Relaxed structures from a DFT study of Y on Al's site next to Zn on Al's site in AlN (P63mc)

They can include metastable forms and reference structures, such as a clean host or a free molecule. Learned potentials proposed many of the starting structures, and made any amorphous part.

A periodic cell (Al148N150YZn, charge +1, net moment 2 μB), relaxed in DD-r2SCAN (23.6% exact exchange):
300
Lattice="15.468 0 0 -7.734 13.3956 0 0 0 14.8518" pbc="T T T"
Al 0.011 1.804 -0.001
Al 3.097 1.794 -0.001
Al 6.182 1.79 -0.001
Al 9.26 1.838 0
Al 12.388 1.854 0.003
Al -1.541 4.479 0.003
Al 1.544 4.457 -0.001
Al 7.725 4.471 0.002
Al -0.021 7.119 0.001
Al 3.068 7.119 -0.001
Al 6.201 7.112 0.001
Al 1.442 9.764 0.002
Al 7.777 9.82 -0.001
Al -6.143 12.514 0.004
Al -3.111 12.51 0.004
Al -0.078 12.494 0.001
Al 6.355 12.553 0.034
N -0.001 1.786 1.89
N 3.093 1.788 1.89
N 6.187 1.786 1.891
N 9.279 1.787 1.894
N 12.373 1.788 1.897
N -1.547 4.465 1.895
N 1.544 4.46 1.891
N 4.638 4.467 1.889
N 7.73 4.463 1.894
N 10.825 4.464 1.89
N -3.097 7.144 1.89
N -0.006 7.14 1.895
N 3.084 7.138 1.892
N 6.189 7.136 1.891
N 9.278 7.145 1.89
N -4.639 9.828 1.891
N -1.556 9.826 1.891
N 1.523 9.825 1.896
N 7.743 9.829 1.892
N -6.186 12.506 1.894
N -3.099 12.507 1.895
N -0.005 12.501 1.895
N 6.193 12.509 1.901
N 4.638 9.825 2.091
N 3.096 12.499 2.068
Al 1.55 0.898 2.479
Al 4.639 0.896 2.477
Al 7.731 0.894 2.481
Al 10.821 0.919 2.524
Al 13.923 0.913 2.493
Al -0.002 3.574 2.479
Al 3.093 3.572 2.476
Al 6.184 3.571 2.476
Al 9.278 3.575 2.48
Al 12.372 3.58 2.482
Al -1.554 6.25 2.479
Al 1.535 6.239 2.478
Al 4.637 6.247 2.477
Al 7.74 6.241 2.478
Al 10.826 6.25 2.474
Al -3.098 8.928 2.476
Al -0.026 8.923 2.485
Al 3.023 8.897 2.495
Al 6.251 8.893 2.493
Al 9.295 8.927 2.476
Al -4.637 11.61 2.481
Al -1.557 11.61 2.482
Al 1.52 11.603 2.533
Al 7.751 11.609 2.496
Al 4.663 11.668 2.579
N 1.546 0.895 4.366
N 4.639 0.895 4.366
N 7.734 0.892 4.374
N 10.826 0.909 4.405
N 13.919 0.892 4.381
N -0.001 3.572 4.367
N 3.092 3.573 4.365
N 6.185 3.573 4.365
N 9.278 3.573 4.37
N 12.374 3.573 4.371
N -1.55 6.251 4.367
N 1.544 6.251 4.366
N 4.638 6.252 4.365
N 7.733 6.252 4.366
N 10.825 6.251 4.364
N -3.097 8.929 4.365
N -0.004 8.928 4.372
N 3.09 8.934 4.379
N 6.187 8.93 4.374
N 9.28 8.93 4.365
N -4.641 11.609 4.368
N -1.551 11.61 4.371
N 1.53 11.602 4.41
N 4.659 11.606 4.433
N 7.736 11.612 4.379
Al 0.004 1.791 4.955
Al 3.095 1.789 4.952
Al 6.184 1.788 4.951
Al 9.274 1.794 4.97
Al 12.374 1.795 4.973
Al -1.547 4.467 4.953
Al 1.546 4.463 4.952
Al 4.639 4.462 4.951
Al 7.731 4.464 4.951
Al 10.825 4.467 4.953
Al -3.097 7.143 4.951
Al -0.005 7.14 4.953
Al 3.091 7.133 4.956
Al 6.186 7.132 4.956
Al 9.281 7.143 4.951
Al -4.639 9.823 4.952
Al -1.554 9.823 4.954
Al 1.531 9.821 4.977
Al 4.642 9.815 4.983
Al 7.743 9.825 4.96
Al -6.179 12.508 4.955
Al -3.096 12.505 4.952
Al -0.013 12.506 4.972
Al 3.083 12.509 4.965
Al 6.205 12.511 4.992
N 0.004 1.789 6.84
N 3.094 1.788 6.84
N 6.184 1.788 6.839
N -1.547 4.465 6.841
N 1.547 4.465 6.84
N 4.639 4.465 6.839
N 7.732 4.465 6.84
N 10.826 4.466 6.841
N -3.096 7.143 6.84
N -0.002 7.141 6.84
N 3.092 7.141 6.84
N 6.186 7.142 6.841
N 9.28 7.143 6.839
N -4.641 9.823 6.839
N -1.551 9.822 6.84
N 7.735 9.821 6.842
N -6.183 12.505 6.84
N -3.095 12.505 6.84
N 9.279 1.787 6.858
N 12.374 1.788 6.859
N 1.544 9.82 6.861
N 4.641 9.819 6.866
N -0.003 12.503 6.859
N 3.094 12.501 6.861
N 6.191 12.503 6.873
Al 1.55 0.896 7.426
Al 4.639 0.895 7.425
Al 7.727 0.897 7.428
Al 10.826 0.893 7.44
Al 13.927 0.905 7.429
Al 0.001 3.575 7.425
Al 3.093 3.572 7.425
Al 6.185 3.572 7.425
Al 9.279 3.577 7.427
Al 12.373 3.579 7.428
Al 1.543 6.248 7.425
Al 4.639 6.247 7.425
Al 7.736 6.248 7.424
Al -1.55 6.25 7.424
Al 10.827 6.251 7.426
Al -3.096 8.928 7.425
Al -0.01 8.924 7.427
Al 3.089 8.92 7.431
Al 6.195 8.923 7.43
Al 9.286 8.926 7.425
Al -4.637 11.609 7.423
Al -1.554 11.607 7.426
Al 1.545 11.611 7.439
Al 4.637 11.61 7.446
Al 7.748 11.606 7.426
N 1.55 0.895 9.315
N 4.64 0.894 9.314
N 7.727 0.897 9.312
N 10.828 0.886 9.343
N 13.93 0.904 9.309
N 0.001 3.574 9.314
N 3.094 3.573 9.315
N 6.186 3.573 9.315
N 9.281 3.576 9.313
N 12.373 3.578 9.314
N 1.544 6.249 9.313
N 4.639 6.249 9.314
N 7.737 6.249 9.312
N -1.55 6.25 9.312
N 10.827 6.25 9.315
N -3.096 8.928 9.314
N -0.01 8.924 9.311
N 3.09 8.919 9.315
N 6.197 8.922 9.315
N 9.285 8.926 9.313
N -4.637 11.608 9.311
N -1.553 11.605 9.311
N 1.549 11.611 9.342
N 7.751 11.604 9.307
N 4.64 11.607 9.359
Al 0.009 1.793 9.9
Al 3.096 1.788 9.899
Al 6.182 1.789 9.901
Al 9.268 1.794 9.89
Al 12.385 1.796 9.889
Al -1.546 4.467 9.897
Al 1.547 4.464 9.899
Al 4.64 4.463 9.9
Al 7.732 4.465 9.897
Al 10.826 4.467 9.9
Al -3.095 7.143 9.898
Al -0.005 7.138 9.897
Al 3.09 7.132 9.899
Al 6.191 7.132 9.894
Al 9.282 7.142 9.899
Al -4.638 9.823 9.897
Al -1.553 9.821 9.898
Al 1.537 9.807 9.883
Al 4.642 9.792 9.879
Al 7.745 9.821 9.891
Al -6.174 12.506 9.894
Al -3.095 12.504 9.896
Al -0.018 12.509 9.886
Al 3.087 12.504 9.93
Al 6.219 12.516 9.862
N 6.239 12.521 11.741
N 0.009 1.791 11.792
N 3.096 1.79 11.79
N 6.183 1.789 11.792
N 9.263 1.796 11.772
N 12.395 1.798 11.773
N -1.543 4.467 11.785
N 1.547 4.462 11.789
N 4.639 4.465 11.792
N 7.729 4.465 11.786
N 10.826 4.463 11.792
N -3.096 7.142 11.789
N -0.005 7.134 11.785
N 3.089 7.131 11.789
N 6.19 7.128 11.782
N 9.279 7.143 11.79
N -4.639 9.825 11.787
N -1.554 9.824 11.788
N 1.53 9.796 11.763
N 4.645 9.779 11.775
N 7.745 9.827 11.781
N -6.17 12.51 11.783
N -3.098 12.508 11.784
N -0.028 12.513 11.767
N 3.104 12.488 11.9
Al 4.728 11.575 12.204
Al 10.827 0.966 12.343
Al 1.467 11.567 12.33
Al 1.555 0.897 12.372
Al 4.639 0.895 12.374
Al 7.727 0.896 12.37
Al 13.932 0.902 12.359
Al 0.001 3.577 12.372
Al 3.093 3.573 12.373
Al 6.185 3.574 12.374
Al 9.273 3.581 12.374
Al 12.38 3.585 12.373
Al -1.552 6.248 12.374
Al 1.538 6.243 12.374
Al 4.639 6.247 12.373
Al 7.737 6.244 12.374
Al 10.827 6.251 12.375
Al -3.098 8.927 12.373
Al -0.022 8.912 12.371
Al 3.067 8.912 12.358
Al 6.218 8.906 12.352
Al 9.291 8.927 12.373
Al -4.633 11.609 12.37
Al -1.565 11.609 12.373
Al 7.767 11.611 12.356
N 5.025 11.484 14.112
N 10.829 1.101 14.203
N 6.313 8.864 14.237
N 1.32 11.488 14.191
N 1.549 0.898 14.268
N 4.637 0.897 14.267
N 7.734 0.89 14.268
N 13.919 0.9 14.266
N -0.003 3.574 14.265
N 3.092 3.574 14.266
N 6.182 3.575 14.268
N 9.263 3.606 14.264
N 12.39 3.613 14.263
N -1.558 6.246 14.264
N 1.529 6.232 14.267
N 7.74 6.242 14.264
N 4.634 6.257 14.269
N 10.825 6.254 14.265
N -3.107 8.923 14.263
N -0.067 8.882 14.26
N 2.969 8.887 14.256
N 9.304 8.926 14.264
N -4.635 11.608 14.263
N -1.603 11.605 14.264
N 7.803 11.606 14.256
Zn 4.649 9.663 14.739
Y 3.156 12.418 14.73
Al 4.636 4.464 14.85
Al 10.824 4.475 14.847
Al -3.099 7.142 14.849
Al 9.283 7.142 14.847
Al -4.633 9.823 14.85
Al -1.577 9.818 14.848

A periodic cell (Al148N150YZn, net moment 1 μB), relaxed in DD-r2SCAN (23.6% exact exchange):
300
Lattice="15.468 0 0 -7.734 13.3956 0 0 0 14.8518" pbc="T T T"
Al 0.006 1.799 0.001
Al 3.094 1.791 -0.001
Al 12.391 1.864 0
Al -1.536 4.485 0.006
Al 1.548 4.464 0.002
Al 4.635 4.462 -0.001
Al 7.722 4.476 0.006
Al -3.094 7.144 -0.001
Al -0.012 7.125 0.006
Al 3.085 7.131 0.001
Al 6.204 7.104 0.005
Al 9.284 7.141 -0.001
Al 4.702 9.666 0.034
Al -4.637 9.821 -0.001
Al 1.488 9.769 0
Al 7.755 9.811 -0.001
Al -6.144 12.507 0.005
Al -3.109 12.507 0.006
Al 6.353 12.527 0.034
N -0.001 1.787 1.892
N 3.093 1.788 1.891
N 6.187 1.785 1.89
N 9.28 1.789 1.891
N 12.374 1.792 1.893
N -1.545 4.468 1.897
N 1.547 4.464 1.893
N 4.638 4.464 1.891
N 7.73 4.465 1.897
N 10.827 4.466 1.89
N -3.094 7.144 1.892
N -0.002 7.14 1.897
N 3.092 7.143 1.892
N 6.188 7.137 1.896
N 9.28 7.143 1.892
N -4.64 9.824 1.892
N -1.548 9.823 1.89
N 1.541 9.82 1.893
N 4.643 9.81 1.906
N 7.735 9.823 1.894
N -6.181 12.504 1.896
N -3.096 12.505 1.897
N -0.003 12.501 1.891
N 6.2 12.506 1.906
N 3.106 12.495 2.025
Al 1.549 0.896 2.478
Al 4.64 0.895 2.477
Al 7.735 0.892 2.476
Al 10.827 0.903 2.507
Al 13.919 0.902 2.488
Al 0.001 3.574 2.479
Al 3.093 3.572 2.477
Al 6.185 3.571 2.477
Al 9.28 3.575 2.479
Al 12.374 3.579 2.481
Al 1.545 6.249 2.479
Al 4.639 6.248 2.478
Al 7.737 6.248 2.482
Al -1.549 6.252 2.482
Al 10.827 6.252 2.475
Al -3.095 8.929 2.475
Al -0.007 8.927 2.481
Al 3.084 8.926 2.488
Al 6.199 8.919 2.492
Al 9.285 8.928 2.476
Al -4.637 11.608 2.482
Al -1.551 11.608 2.479
Al 1.537 11.604 2.507
Al 4.659 11.598 2.528
Al 7.749 11.604 2.492
N 1.546 0.894 4.367
N 4.639 0.894 4.366
N 7.734 0.892 4.369
N 10.827 0.906 4.392
N 13.919 0.893 4.376
N 0 3.572 4.367
N 3.092 3.572 4.367
N 6.185 3.572 4.366
N 9.279 3.574 4.369
N 12.375 3.574 4.37
N -1.549 6.252 4.369
N 1.546 6.25 4.367
N 4.639 6.25 4.367
N 7.734 6.251 4.369
N 10.827 6.252 4.365
N -3.095 8.93 4.365
N -0.002 8.928 4.37
N 3.092 8.932 4.376
N 6.189 8.927 4.376
N 9.281 8.93 4.365
N -4.641 11.609 4.369
N -1.549 11.609 4.369
N 1.535 11.602 4.392
N 4.657 11.599 4.401
N 7.737 11.609 4.376
Al 6.185 1.787 4.95
Al 3.094 12.502 4.948
Al 0.001 1.788 4.953
Al 3.093 1.787 4.952
Al 9.278 1.79 4.963
Al 12.374 1.791 4.966
Al -1.546 4.466 4.952
Al 1.546 4.465 4.953
Al 4.638 4.464 4.952
Al 7.731 4.465 4.951
Al 10.826 4.467 4.951
Al -3.095 7.145 4.951
Al -0.001 7.142 4.952
Al 3.092 7.141 4.953
Al 6.187 7.139 4.955
Al 9.281 7.144 4.952
Al -4.641 9.822 4.952
Al -1.55 9.823 4.951
Al 1.541 9.82 4.966
Al 4.643 9.817 4.974
Al 7.737 9.821 4.957
Al -6.183 12.505 4.955
Al -3.095 12.504 4.951
Al -0.005 12.503 4.963
Al 6.194 12.503 4.974
N 0.002 1.788 6.839
N 3.092 1.787 6.841
N 6.183 1.788 6.838
N -1.547 4.466 6.84
N 1.546 4.465 6.841
N 4.638 4.465 6.841
N 7.73 4.466 6.838
N 10.826 4.468 6.838
N -3.095 7.145 6.84
N -0.001 7.143 6.84
N 3.092 7.141 6.839
N 6.185 7.142 6.841
N 9.28 7.145 6.84
N -4.642 9.823 6.84
N -1.551 9.822 6.838
N 7.736 9.822 6.841
N -6.186 12.505 6.841
N -3.096 12.505 6.838
N 3.093 12.502 6.847
N 9.278 1.788 6.851
N 12.373 1.789 6.852
N 1.543 9.823 6.852
N 4.64 9.823 6.859
N -0.003 12.503 6.851
N 6.187 12.502 6.859
Al 1.546 0.894 7.428
Al 4.638 0.894 7.425
Al 7.727 0.896 7.423
Al 10.826 0.89 7.436
Al 13.924 0.898 7.427
Al 0 3.573 7.426
Al 3.092 3.573 7.427
Al 6.184 3.573 7.425
Al 9.279 3.578 7.422
Al 12.373 3.578 7.425
Al -1.549 6.252 7.424
Al 1.545 6.25 7.426
Al 4.638 6.251 7.428
Al 7.733 6.251 7.424
Al 10.826 6.253 7.426
Al -3.096 8.93 7.426
Al -0.006 8.928 7.425
Al 3.091 8.925 7.427
Al 6.191 8.927 7.428
Al 9.281 8.93 7.428
Al -4.641 11.609 7.424
Al -1.553 11.607 7.422
Al 1.548 11.612 7.436
Al 7.738 11.607 7.428
Al 4.635 11.612 7.45
N 1.545 0.895 9.318
N 4.636 0.894 9.314
N 7.723 0.899 9.307
N 10.823 0.895 9.333
N 13.926 0.904 9.306
N -0.001 3.575 9.315
N 3.091 3.573 9.317
N 6.183 3.574 9.314
N 9.278 3.584 9.307
N 12.372 3.582 9.311
N 1.544 6.25 9.315
N -1.55 6.253 9.312
N 4.638 6.251 9.318
N 7.735 6.252 9.311
N 10.826 6.253 9.315
N -3.097 8.929 9.315
N -0.01 8.926 9.311
N 3.086 8.92 9.306
N 6.197 8.924 9.309
N 9.282 8.929 9.317
N -4.641 11.608 9.311
N -1.559 11.605 9.307
N 1.542 11.611 9.333
N 7.744 11.604 9.309
N 4.632 11.614 9.354
Al 0.001 1.791 9.906
Al 3.091 1.787 9.902
Al 6.18 1.79 9.901
Al 9.265 1.8 9.883
Al 12.383 1.795 9.886
Al -1.547 4.469 9.897
Al 1.545 4.466 9.901
Al 4.638 4.466 9.902
Al 7.73 4.469 9.896
Al 10.825 4.469 9.899
Al -3.095 7.145 9.899
Al -0.004 7.142 9.897
Al 3.09 7.14 9.906
Al 6.188 7.14 9.9
Al 9.28 7.144 9.9
Al -4.641 9.824 9.9
Al -1.552 9.823 9.899
Al 1.543 9.81 9.886
Al 4.64 9.799 9.898
Al 7.735 9.822 9.9
Al -6.183 12.503 9.9
Al -3.099 12.503 9.896
Al -0.02 12.509 9.883
Al 6.207 12.514 9.898
Al 3.077 12.511 9.956
N 0.011 1.807 11.797
N 3.092 1.79 11.793
N 6.176 1.792 11.792
N 9.24 1.827 11.762
N 12.393 1.81 11.768
N -1.543 4.474 11.786
N 1.546 4.465 11.792
N 4.636 4.464 11.793
N 7.725 4.471 11.784
N 10.825 4.47 11.791
N -3.095 7.144 11.79
N -0.006 7.136 11.786
N 3.081 7.123 11.797
N 6.197 7.118 11.787
N 9.282 7.143 11.791
N 4.643 9.682 11.758
N -4.639 9.822 11.791
N -1.552 9.822 11.791
N 1.535 9.794 11.768
N 7.739 9.82 11.793
N -6.16 12.506 11.787
N -3.104 12.507 11.784
N -0.056 12.516 11.762
N 6.311 12.57 11.758
N 2.983 12.566 11.875
Zn 4.687 11.582 12.221
Al 10.806 0.991 12.32
Al 1.451 11.578 12.32
Al 1.548 0.894 12.372
Al 4.635 0.894 12.373
Al 7.724 0.898 12.363
Al 13.931 0.906 12.367
Al 0.001 3.582 12.375
Al 3.091 3.573 12.374
Al 6.183 3.576 12.373
Al 9.267 3.594 12.374
Al 12.38 3.589 12.371
Al 1.538 6.245 12.375
Al 4.639 6.249 12.372
Al 7.738 6.246 12.374
Al -1.55 6.253 12.374
Al 10.828 6.255 12.376
Al -3.097 8.928 12.376
Al -0.012 8.916 12.371
Al 3.087 8.914 12.367
Al 6.199 8.902 12.365
Al 9.284 8.928 12.375
Al -4.634 11.608 12.374
Al -1.573 11.609 12.374
Al 7.764 11.613 12.365
N 10.823 1.153 14.185
N 1.32 11.482 14.185
N 1.547 0.895 14.27
N 4.636 0.895 14.268
N 7.736 0.891 14.264
N 13.913 0.894 14.277
N 0.001 3.579 14.27
N 3.091 3.573 14.267
N 6.183 3.574 14.268
N 9.258 3.622 14.265
N 12.396 3.625 14.263
N 1.541 6.247 14.27
N 4.638 6.249 14.27
N 7.743 6.244 14.266
N -1.551 6.253 14.266
N 10.829 6.259 14.266
N -3.1 8.925 14.266
N -0.036 8.884 14.263
N 3.089 8.936 14.277
N 6.239 8.866 14.262
N 9.293 8.923 14.268
N 5.009 11.396 14.267
N -4.63 11.605 14.266
N -1.601 11.603 14.265
N 7.815 11.596 14.262
Y 3.157 12.465 14.654
Al 6.183 1.788 14.849
Al 9.255 1.853 14.848
Al 10.826 4.478 14.847
Al -1.56 9.818 14.847
Al -0.071 12.49 14.848

A periodic cell (Al148N150YZn, charge -1), relaxed in DD-r2SCAN (23.6% exact exchange):
300
Lattice="15.468 0 0 -7.734 13.3956 0 0 0 14.8518" pbc="T T T"
Al -0.001 1.786 0.004
Al 3.093 1.789 0.004
Al 6.188 1.785 0.002
Al 12.388 1.852 0.004
Al -1.537 4.479 0.008
Al 1.549 4.464 0.004
Al 4.637 4.464 0.003
Al 7.719 4.481 0.006
Al -3.096 7.143 0
Al -0.015 7.121 0.007
Al 3.092 7.147 0.002
Al 6.193 7.125 0.006
Al 9.279 7.144 0
Al -4.643 9.823 0
Al -6.171 12.505 0.008
Al -3.121 12.502 0.007
Al 6.25 12.482 0.004
N 1.544 9.705 1.841
N -0.105 12.56 1.841
N 0.001 1.787 1.896
N 3.092 1.789 1.893
N 6.18 1.804 1.892
N 9.284 1.795 1.894
N 12.387 1.815 1.899
N -1.542 4.47 1.898
N 1.548 4.463 1.893
N 4.64 4.465 1.893
N 7.73 4.471 1.897
N 10.827 4.47 1.894
N -3.096 7.143 1.893
N -0.012 7.124 1.896
N 3.105 7.13 1.892
N 6.19 7.139 1.897
N 9.279 7.144 1.893
N -4.643 9.822 1.893
N -1.551 9.822 1.886
N 4.649 9.823 1.894
N 7.737 9.821 1.894
N -6.181 12.505 1.898
N -3.118 12.504 1.896
N 6.218 12.5 1.899
N 3.208 12.569 2.121
Al 1.548 0.894 2.478
Al 4.643 0.893 2.473
Al 7.73 0.886 2.47
Al 10.843 0.931 2.547
Al 13.917 0.891 2.48
Al 0.001 3.573 2.478
Al 3.094 3.573 2.477
Al 6.185 3.576 2.478
Al 9.278 3.576 2.481
Al 12.379 3.586 2.485
Al 4.642 6.248 2.478
Al -1.55 6.251 2.482
Al 1.548 6.255 2.473
Al 7.735 6.252 2.482
Al 10.826 6.254 2.477
Al -3.091 8.933 2.473
Al 0.005 8.925 2.471
Al 3.086 8.931 2.47
Al 6.188 8.927 2.481
Al 9.282 8.929 2.477
Al -4.643 11.608 2.482
Al -1.55 11.617 2.471
Zn 1.515 11.592 2.538
Al 4.68 11.604 2.547
Al 7.748 11.608 2.485
N 1.548 0.894 4.369
N 4.639 0.895 4.366
N 7.735 0.898 4.374
N 10.832 0.936 4.429
N 13.922 0.894 4.378
N 0.001 3.574 4.369
N 3.094 3.573 4.368
N 6.186 3.576 4.37
N 9.278 3.58 4.374
N 12.379 3.583 4.376
N 1.548 6.25 4.366
N 4.643 6.249 4.37
N -1.549 6.253 4.372
N 7.736 6.253 4.371
N 10.827 6.254 4.368
N -3.094 8.931 4.366
N 0 8.926 4.37
N 3.098 8.929 4.374
N 6.192 8.925 4.374
N 9.282 8.929 4.368
N -4.641 11.608 4.372
N -1.551 11.612 4.37
N 4.679 11.592 4.429
N 7.745 11.609 4.376
N 1.537 11.605 4.546
Al 3.095 1.787 4.95
Al 6.188 1.786 4.947
Al 1.548 4.467 4.95
Al 0.001 7.147 4.947
Al 3.094 7.146 4.947
Al -1.541 9.827 4.945
Al -3.092 12.503 4.947
Al 3.098 12.506 4.933
Al 0.002 1.788 4.951
Al 9.274 1.793 4.972
Al 12.382 1.799 4.976
Al -1.543 4.47 4.954
Al 4.64 4.465 4.952
Al 7.732 4.467 4.952
Al 10.827 4.468 4.953
Al -3.094 7.147 4.95
Al 6.188 7.142 4.952
Al 9.282 7.145 4.952
Al -4.638 9.823 4.95
Al 1.547 9.824 4.973
Al 4.642 9.814 4.972
Al 7.736 9.822 4.953
Al -6.182 12.504 4.954
Al 0 12.503 4.973
Al 6.202 12.503 4.976
N 0.005 1.789 6.842
N 3.092 1.788 6.841
N 6.18 1.792 6.839
N -1.544 4.467 6.844
N 1.547 4.464 6.841
N 4.639 4.465 6.842
N 7.731 4.468 6.843
N 10.827 4.469 6.843
N -3.095 7.144 6.841
N -0.002 7.138 6.839
N 3.095 7.136 6.839
N 6.188 7.142 6.843
N 9.281 7.145 6.843
N -4.642 9.823 6.841
N -1.55 9.822 6.838
N 7.737 9.822 6.843
N -6.185 12.505 6.844
N -3.1 12.505 6.839
N 9.276 1.793 6.862
N 12.383 1.795 6.864
N 1.547 9.801 6.872
N 4.643 9.817 6.863
N -0.02 12.514 6.872
N 3.112 12.514 6.856
N 6.199 12.506 6.864
Al 1.548 0.895 7.426
Al 4.639 0.894 7.422
Al 7.725 0.9 7.429
Al 10.83 0.891 7.431
Al 13.928 0.898 7.431
Al 0.002 3.573 7.426
Al 3.093 3.572 7.426
Al 6.185 3.573 7.425
Al 9.28 3.578 7.428
Al 12.375 3.58 7.43
Al 4.64 6.249 7.425
Al -1.547 6.252 7.423
Al 1.547 6.25 7.422
Al 7.734 6.252 7.426
Al 10.827 6.253 7.427
Al -3.094 8.931 7.423
Al -0.006 8.925 7.424
Al 3.094 8.92 7.429
Al 6.191 8.927 7.428
Al 9.282 8.93 7.427
Al -4.641 11.609 7.423
Al -1.555 11.608 7.424
Al 1.553 11.613 7.394
Al 4.639 11.613 7.431
Al 7.741 11.607 7.43
N 1.547 0.894 9.317
N 4.636 0.895 9.312
N 7.724 0.903 9.311
N 10.827 0.892 9.334
N 13.929 0.898 9.314
N 0 3.572 9.317
N 3.092 3.572 9.317
N 6.184 3.574 9.315
N 9.279 3.583 9.313
N 12.373 3.581 9.315
N -1.551 6.25 9.312
N 1.546 6.248 9.312
N 4.64 6.248 9.315
N 7.734 6.252 9.315
N 10.826 6.253 9.317
N -3.1 8.927 9.313
N -0.013 8.921 9.309
N 3.097 8.917 9.311
N 6.195 8.925 9.313
N 9.281 8.929 9.317
N -4.644 11.607 9.312
N -1.562 11.603 9.309
N 1.548 11.611 9.314
N 4.639 11.61 9.334
N 7.74 11.605 9.315
Al 0.002 1.788 9.906
Al 3.093 1.786 9.902
Al 6.181 1.789 9.901
Al 9.271 1.794 9.885
Al 12.382 1.792 9.889
Al -1.546 4.467 9.9
Al 1.546 4.465 9.902
Al 4.639 4.465 9.901
Al 7.731 4.467 9.899
Al 10.826 4.468 9.903
Al -3.095 7.144 9.9
Al -0.003 7.139 9.895
Al 3.092 7.138 9.901
Al 6.187 7.141 9.899
Al 9.279 7.144 9.902
Al -4.642 9.823 9.9
Al -1.553 9.821 9.895
Al 1.543 9.812 9.87
Al 4.642 9.811 9.885
Al 7.735 9.822 9.903
Al -6.186 12.503 9.9
Al -3.1 12.503 9.895
Al -0.012 12.506 9.87
Al 3.088 12.5 9.925
Al 6.196 12.507 9.889
N 1.537 9.788 11.748
N -0.036 12.513 11.748
N 0.003 1.788 11.796
N 3.091 1.787 11.792
N 6.177 1.791 11.789
N 9.259 1.805 11.762
N 12.393 1.801 11.768
N -1.543 4.467 11.787
N 1.546 4.463 11.792
N 4.637 4.464 11.791
N 7.726 4.47 11.787
N 10.826 4.467 11.793
N -3.096 7.142 11.79
N -0.004 7.129 11.78
N 3.092 7.134 11.789
N 6.187 7.136 11.787
N 9.278 7.144 11.792
N -4.644 9.823 11.79
N -1.555 9.819 11.781
N 4.645 9.796 11.762
N 7.734 9.822 11.793
N -6.184 12.506 11.787
N -3.109 12.507 11.78
N 6.209 12.512 11.768
N 3.084 12.498 11.864
Al 10.823 0.955 12.34
Al 1.471 11.567 12.326
Al 4.691 11.576 12.34
Al 1.547 0.893 12.379
Al 4.636 0.892 12.377
Al 7.729 0.893 12.359
Al 13.92 0.893 12.374
Al -0.001 3.573 12.379
Al 3.092 3.572 12.377
Al 6.184 3.573 12.377
Al 9.272 3.581 12.376
Al 12.379 3.58 12.377
Al -1.549 6.249 12.376
Al 1.543 6.249 12.377
Al 4.639 6.249 12.377
Al 7.731 6.25 12.377
Al 10.826 6.252 12.379
Al -3.098 8.928 12.377
Al -0.012 8.915 12.363
Al 3.09 8.927 12.359
Al 6.19 8.919 12.376
Al 9.28 8.929 12.379
Al -4.644 11.61 12.376
Al -1.567 11.608 12.363
Al 7.743 11.61 12.377
N 7.738 0.895 14.25
N 10.825 1.149 14.184
N -0.053 8.867 14.242
N 3.097 8.933 14.25
N 1.274 11.453 14.158
N 4.861 11.48 14.184
N -1.629 11.596 14.242
N 1.548 0.895 14.271
N 4.635 0.895 14.269
N 13.915 0.89 14.273
N 0.002 3.573 14.271
N 3.092 3.572 14.268
N 6.182 3.574 14.268
N 9.256 3.625 14.264
N 12.395 3.622 14.265
N -1.555 6.246 14.264
N 1.545 6.247 14.269
N 4.639 6.247 14.268
N 7.734 6.252 14.267
N 10.825 6.258 14.268
N -3.109 8.922 14.265
N 6.22 8.883 14.264
N 9.285 8.925 14.268
N -4.65 11.606 14.264
N 7.786 11.603 14.265
Al 9.258 1.853 14.848
Al 1.478 9.75 14.842
Al -1.56 9.816 14.842
Al 4.687 9.771 14.848
Al -0.099 12.481 14.842
Y 3.05 12.478 14.833
Al 10.826 4.476 14.85
Al 7.742 9.817 14.85
